* tetragonal Zn4S3Se (space group P-4m2, no. 115), at 4 GPa: r2SCAN (remark: without LO-TO splitting) top optical phonon 348 cm-1
* cubic Mg3HgTe4 (space group P-43m, no. 215): r2SCAN (remark: without LO-TO splitting) top optical phonon 267 cm-1
* trigonal MgCd2Te3 (space group P3m1, no. 156): r2SCAN (remark: without LO-TO splitting) top optical phonon 274 cm-1
* orthorhombic Ge3Si (space group Pmma, no. 51), +3% biaxial strain in the (010) plane, other dimensions held: GFN1-xTB (tight binding) (remark: without LO-TO splitting) top optical phonon 285 cm-1
* Mg2Si3GeO10 (space group P-1): MACE-MPA-0 (machine-learned potential) (remark: without LO-TO splitting) top optical phonon 993 cm-1
* rhombohedral Be2CdZn2S5 (space group R3m, no. 160), +3% biaxial strain in the (11-20) plane, other dimensions held: r2SCAN (remark: without LO-TO splitting) top optical phonon 592 cm-1
* orthorhombic V5Ge (space group Cmmm, no. 65), on the lattice of V5Sn: PET-OMat-S (machine-learned potential) (remark: without LO-TO splitting) top optical phonon 258 cm-1
* trigonal Hg2STe (space group P3m1, no. 156): PBEsol (remark: without LO-TO splitting) top optical phonon 258 cm-1
* Mo2MnVPt4 (space group Cmmm): PET-OMat-S (machine-learned potential) (remark: without LO-TO splitting) top optical phonon 233 cm-1
* tetragonal TaAsO5 (space group P4/nmm, no. 129): PBEsol (remark: without LO-TO splitting) top optical phonon 985 cm-1
* monoclinic Ag3AlGa2O6 (space group C2/m, no. 12), +2% uniaxial strain along [001]: PBEsol (remark: without LO-TO splitting) top optical phonon 652 cm-1
* rhombohedral CdPbO3 (space group R-3, no. 148): LDA (remark: without LO-TO splitting) top optical phonon 544 cm-1
* orthorhombic Sr3PdAs4 (space group Immm, no. 71), +2.4% biaxial strain in the (001) plane: MACE-MPA-0 (machine-learned potential) (remark: without LO-TO splitting) top optical phonon 199 cm-1
* Pb2SeTe (space group P4/nmm): SOGGA (remark: without LO-TO splitting) top optical phonon 122 cm-1
* Ti6N (space group P-31m): PBEsol (remark: without LO-TO splitting) top optical phonon 575 cm-1
* tetragonal IrCu2Al (space group I4/mmm, no. 139): MACE-MPA-0 (machine-learned potential) (remark: without LO-TO splitting) top optical phonon 285 cm-1
* orthorhombic WCo (space group Pmma, no. 51), +1.5% biaxial strain in the (001) plane: r2SCAN (remark: without LO-TO splitting) top optical phonon 266 cm-1
* BaCa3Pd (space group Pm-3m): PBEsol (remark: without LO-TO splitting) top optical phonon 191 cm-1
* orthorhombic ZnCd4SeTe4 (space group Imm2, no. 44): HSE06 (remark: without LO-TO splitting) top optical phonon 185 cm-1
* tetragonal ZnHfN2 (space group I-42d, no. 122): PET-OMat-S (machine-learned potential) (remark: without LO-TO splitting) top optical phonon 732 cm-1
* monoclinic CoGeSTe (space group Cm, no. 8): PBEsol (remark: without LO-TO splitting) top optical phonon 371 cm-1
* tetragonal HfNbZnIn (space group P4mm, no. 99): HSE06 (remark: without LO-TO splitting) top optical phonon 220 cm-1
* monoclinic MgZnPb2Br8 (space group C2/m, no. 12), -4.5% uniaxial strain along [010], other dimensions held: rVV10 (remark: without LO-TO splitting) top optical phonon 234 cm-1
* rhombohedral CdHgSe2 (space group R3m, no. 160): r2SCAN (remark: without LO-TO splitting) top optical phonon 186 cm-1
* monoclinic Li2Ga2SeTe3 (space group C2, no. 5): PET-OMat-S (machine-learned potential) (remark: without LO-TO splitting) top optical phonon 324 cm-1
* tetragonal TaZr2Mo5 (space group I4/mmm, no. 139): HISS (remark: without LO-TO splitting) top optical phonon 254 cm-1
* Sc3Zr2TiCo6 (space group Cmmm), +1.2% biaxial strain in the (001) plane: PET-OMat-S (machine-learned potential) (remark: without LO-TO splitting) top optical phonon 286 cm-1
* monoclinic TaNbPd10 (space group C2/m, no. 12): PBEsol (remark: without LO-TO splitting) top optical phonon 229 cm-1
* trigonal Ga5In3N6As2 (space group P3m1, no. 156): MACE-MPA-0 (machine-learned potential) (remark: without LO-TO splitting) top optical phonon 651 cm-1
* AgInGeO4 (space group I-4): r2SCAN (remark: without LO-TO splitting) top optical phonon 794 cm-1
* tetragonal SnCl4 (space group I-42m, no. 121): r²SCAN+D3(BJ) (remark: without LO-TO splitting) top optical phonon 387 cm-1
* spinel Ge2SiN4, +3% biaxial strain in the (111) plane: r2SCAN (remark: without LO-TO splitting) top optical phonon 822 cm-1